Simulation summary

With transition-state theory on rev-vdW-DF2//r²SCAN+rVV10, we obtain for the reaction HfCp(NMe2)3 → Hf(C5H5)(NMe2)2* + NMe2* (HfCp(NMe2)3 = (cyclopentadienyl)tris(dimethylamido)hafnium) at a full inhibitor layer of butanal (bound by butanal → C4H7O* + ½ H2; 4.0 per nm²) on clean (110) surface of tungsten (supercell area 1.48 nm², p_gas = 10 Pa) (remark: not checked against measurements; from a constrained structure, not a true saddle; the final products' energy is unknown; the inhibitors move aside, over an unknown barrier; with estimated vibrations) a base-10 logarithm of the per-site net rate in s⁻¹ at 150 °C, assuming no competing reactions of -46.3, a base-10 logarithm of the per-site net rate in s⁻¹ at 250 °C, assuming no competing reactions of -38.8 and a base-10 logarithm of the per-site net rate in s⁻¹ at 350 °C, assuming no competing reactions of -33.7.

With transition-state theory on ωB97M-V//r²SCAN+rVV10, we obtain for the reaction OH* + BuCCH → C6H9* + H2O (BuCCH = 1-hexyne) on methyl-terminated amorphous SiO2 with residual OH (2.8 Si-CH3 and 1.4 OH per nm²), a model of SiOCH (supercell area 1.45 nm², p_gas = 10 Pa) (remark: r2SCAN+rVV10 missed its lab check on sticking probabilities; one patch of a glass that a learned potential made; the slab may have a lower form; with estimated vibrations) a base-10 logarithm of the per-site net rate in s⁻¹ at 150 °C, assuming no competing reactions of -21.7, a base-10 logarithm of the per-site net rate in s⁻¹ at 250 °C, assuming no competing reactions of -17.8, a base-10 logarithm of the per-site net rate in s⁻¹ at 350 °C, assuming no competing reactions of -15.1 and a base-10 logarithm of the per-site net rate in s⁻¹ at 450 °C, assuming no competing reactions of -13.1.

Calculations on the reaction MoCl5 → MoCl5* (between the inhibitors) at a full inhibitor layer of butylamine (bound by BuNH2 → C4H10N* + ½ H2; 5.9 per nm²), less one molecule per cell, on clean (110) surface of molybdenum (supercell area 1.54 nm², p_gas = 10 Pa) with transition-state theory on rev-vdW-DF2//r²SCAN+rVV10 (remark: not checked against measurements; from a constrained structure, not a true saddle; the adsorbed precursor is ionized, so this holds only at about one per cell; the top may be a constrained point on the way into the layer; with estimated vibrations) yield a base-10 logarithm of the per-site net rate in s⁻¹ at 250 °C, assuming no competing reactions of 3.9, a base-10 logarithm of the per-site net rate in s⁻¹ at 400 °C, assuming no competing reactions of 3.7 and a base-10 logarithm of the per-site net rate in s⁻¹ at 550 °C, assuming no competing reactions of 3.1.

With transition-state theory on rev-vdW-DF2//r²SCAN+rVV10, we obtain for the reaction [C5HF6O2]* + Hf(NMe2)4 → NMe2* + [C5HF6O2]Hf(NMe2)3 (Hf(NMe2)4 = tetrakis(dimethylamido)hafnium) at a full inhibitor layer of hexafluoroacetylacetone (enol) (bound by Hhfac + NH2* → C5HO2F6* + NH3; 1.7 per nm²) on amorphous Si3N4 with 4.3 NH2 and 4.3 NH per 100 Å² of surface (supercell area 1.16 nm², p_gas = 10 Pa) (remark: not checked against measurements; its edge-sharing tetrahedra may be unusually reactive; one patch of a glass that a learned potential made; the slab has a lower form; with estimated vibrations) a base-10 logarithm of the per-site net rate in s⁻¹ at 150 °C, assuming no competing reactions of -26.3, a base-10 logarithm of the per-site net rate in s⁻¹ at 250 °C, assuming no competing reactions of -22.6 and a base-10 logarithm of the per-site net rate in s⁻¹ at 350 °C, assuming no competing reactions of -20.0.

With transition-state theory on optB88-vdW//r²SCAN+rVV10, we obtain for the reaction AlEt3 → AlEt2* + Et* (AlEt3 = triethylaluminium) at a full inhibitor layer of aniline (bound by aniline → C6H6N* + ½ H2; 1.9 per nm²), less one molecule per cell, on bare Ru(0001) (1.57 nm² cell, gas at 10 Pa) (remark: not checked against measurements; an unconfirmed saddle; the product can fall back, so it assumes a further step that takes 1 s; with estimated vibrations) a base-10 logarithm of the per-site net rate in s⁻¹ at 150 °C, assuming no competing reactions of 2.4, a base-10 logarithm of the per-site net rate in s⁻¹ at 250 °C, assuming no competing reactions of 2.0 and a base-10 logarithm of the per-site net rate in s⁻¹ at 350 °C, assuming no competing reactions of 1.6.

Calculations on the reaction Ru(PhEt)(Et-chd) → Ru(PhEt)* + Et-chd* (Ru(PhEt)(Et-chd) = (1-ethyl-1,4-cyclohexadiene)(ethylbenzene)ruthenium) at a full inhibitor layer of acetic acid (bound by AcOH → C2H3O2* + ½ H2; 5.6 per nm²) on clean TiN (100) facet (supercell area 1.78 nm², p_gas = 10 Pa) with transition-state theory on r²SCAN+rVV10 (remark: not checked against measurements; a structure isn't fully relaxed; from a constrained structure, not a true saddle; its electronic state is in doubt; the final products' energy is unknown; with estimated vibrations) yield a base-10 logarithm of the per-site net rate in s⁻¹ at 150 °C, assuming no competing reactions of -53.2, a base-10 logarithm of the per-site net rate in s⁻¹ at 250 °C, assuming no competing reactions of -43.3 and a base-10 logarithm of the per-site net rate in s⁻¹ at 350 °C, assuming no competing reactions of -36.5.

Calculations on the reaction OH* + ethanedithiol → C2H5S2* + H2O (ethanedithiol = 1,2-ethanedithiol) on amorphous Al2O3 with 7.2 OH/nm² (supercell area 1.11 nm², p_gas = 10 Pa) with transition-state theory on HSE06-D3(BJ)//r²SCAN+rVV10 (remark: r2SCAN+rVV10 missed its lab check on sticking probabilities; one patch of a glass that a learned potential made; the slab has a lower form) yield a base-10 logarithm of the per-site net rate in s⁻¹ at 150 °C, assuming no competing reactions of 3.6, a base-10 logarithm of the per-site net rate in s⁻¹ at 250 °C, assuming no competing reactions of 2.4, a base-10 logarithm of the per-site net rate in s⁻¹ at 350 °C, assuming no competing reactions of 1.7 and a base-10 logarithm of the per-site net rate in s⁻¹ at 450 °C, assuming no competing reactions of 1.1.

Calculations on the reaction MoOF4 → MoOF3* + F* on hydroxylated m-ZrO2(-111) with 4.5 bridging OH/nm² (supercell area 1.33 nm², p_gas = 10 Pa) with transition-state theory on HSE06-D3(BJ)//r²SCAN+rVV10 (remark: r2SCAN+rVV10 missed its lab check on sticking probabilities; includes a rearrangement of the surface; the product can fall back, so it assumes a further step that takes 1 s; with estimated vibrations) yield a base-10 logarithm of the per-site net rate in s⁻¹ at 150 °C, assuming no competing reactions of -15.6, a base-10 logarithm of the per-site net rate in s⁻¹ at 250 °C, assuming no competing reactions of -12.7, a base-10 logarithm of the per-site net rate in s⁻¹ at 350 °C, assuming no competing reactions of -10.7 and a base-10 logarithm of the per-site net rate in s⁻¹ at 450 °C, assuming no competing reactions of -9.2.

With transition-state theory on HSE06-D3(BJ)//r²SCAN+rVV10, we obtain for the reaction Mo(MeCp)(CO)2(NO) → Mo(CO)2(NO)* + MeCp* (Mo(MeCp)(CO)2(NO) = dicarbonyl(methylcyclopentadienyl)(nitrosyl)molybdenum) on amorphous TiO2 with 4.1 OH/nm² (supercell area 1.46 nm², p_gas = 10 Pa) (remark: r2SCAN+rVV10 missed its lab check on sticking probabilities; a lower path may exist; one patch of a glass that a learned potential made; the product can fall back, so it assumes a further step that takes 1 s; the saddle may be that of another motion; with estimated vibrations) a base-10 logarithm of the per-site net rate in s⁻¹ at 150 °C, assuming no competing reactions of -11.2, a base-10 logarithm of the per-site net rate in s⁻¹ at 250 °C, assuming no competing reactions of -11.1, a base-10 logarithm of the per-site net rate in s⁻¹ at 350 °C, assuming no competing reactions of -11.6 and a base-10 logarithm of the per-site net rate in s⁻¹ at 450 °C, assuming no competing reactions of -12.0.

With transition-state theory on ωB97M-V//r²SCAN+rVV10, we obtain for the reaction [C6H6N]* + HfCp2Cl2 → Cl* + [C6H6N]Hf(C5H5)2Cl (HfCp2Cl2 = dichlorobis(cyclopentadienyl)hafnium) at a full inhibitor layer of aniline (bound by aniline + OH* → C6H6N* + H2O; 4.2 per nm²) on amorphous HfO2 with 6.7 OH/nm² (supercell area 1.19 nm², p_gas = 10 Pa) (remark: not checked against measurements; one patch of a glass that a learned potential made; with estimated vibrations) a base-10 logarithm of the per-site net rate in s⁻¹ at 150 °C, assuming no competing reactions of -12.6, a base-10 logarithm of the per-site net rate in s⁻¹ at 250 °C, assuming no competing reactions of -10.3 and a base-10 logarithm of the per-site net rate in s⁻¹ at 350 °C, assuming no competing reactions of -8.7.